Computed values

When CsVSSe2 (P-1, no. 2) is calculated with vdW-DF2, the highest spin moment of any atom is 0.974 μB.